Calculated properties

| Compound | Symmetry | Case | Theory | Theoretical bandgap energy [eV] |
|---|---|---|---|---|
| Be2Zn3S3Se2 | R3m | - | r2SCAN | 2.74 |
| TiSi3C4 | No. 156 | under 7.5 GPa pressure | PBEsol+DMFT | 1.08 |
| FeAuF6 | R-3 | - | QSGW | 5.56 |
| TeSe3O12 | No. 3 | shear strain of +4.5% between the [001] and [010] directions | r²SCAN+D4+SOC | 1.63 |